Compound & Space group & Functional & Remark & Alloy formation enthalpy from the R3m parent compounds Ag4Sb4Se7S and Na4Sb4Se7S [meV/atom] \\
\hline
monoclinic Na2Ag2Sb4Se7S & Cm, No. 8 & HSE & doubtful: it includes the strain energy of another functional's geometry & 0.768 \\